Computed values

According to r2SCAN+rVV10, carbon (C) (#194) (graphitic structure, in shear on (10-10) along [-12-10], other stresses relaxed) (remark: past the first instability in r2SCAN+rVV10) has a C–C distance for the most elongated C–C neighbor pair under 35% shear strain of 1.641 angstrom and a C–C distance for the most elongated C–C neighbor pair under 38.5% shear strain of 1.672 angstrom. According to harmonic transition-state theory on RPBE//rev-vdW-DF2, the H-transfer step from adsorbed CF$_3$CHO to the Ir(100) surface, CF$_3$CHO* → CF$_3$CO* + H* (remark: no saddle was found on the path) has a log10(k$_{rev}$/s⁻¹) at 300 °C, per site at unit coverages of 5.1 and a log10 of the reaction probability per gas-surface collision at 300 °C of -2.7. According to r2SCAN+rVV10, one N2 molecule in As$_2$Se$_3$ (amorphous) (at one cell's lowest site, centred 3.27 Å from the nearest atom of the undisturbed glass, closest contact N to Se 3.38 Å, at rest) (remark: a learned potential made the glass) has a harmonic wavenumber ν̃ of the highest-frequency guest mode in a rigid glass matrix of 2480 1/cm, a 2nd highest guest harmonic frequency in the frozen-host approximation of 120 1/cm, an ω$_{harm}$ of the guest (3rd highest mode, fixed host) of 100 1/cm, a harmonic wavenumber ν̃ of the 4th highest guest mode in a rigid glass matrix of 60 1/cm and a harmonic wavenumber ν̃ of the 5th highest guest mode in a rigid glass matrix of 50 1/cm. According to PBEsol on r2SCAN geometries, the In–vacancy pair moving on the Ti sublattice in CNTi$_2$ (#141) (an ordered alloy) (remark: not checked against measurements; activation energies built on it missed their lab check) has a migration energy for three-dimensional diffusion of 4.37 eV and an E$_{saddle}$,max (solute hops) − E$_{min}$ (solute–vacancy pair) of 2.01 eV.